AM05 gives Ru4V3Zr [Im-3m] (remark: doubtful: it includes the strain energy of another functional's geometry) a formation energy of -0.22 eV per atom. DFT (r2SCAN) gives In3P2As [P63mc] an atomic volume of 26.6 A^3/atom.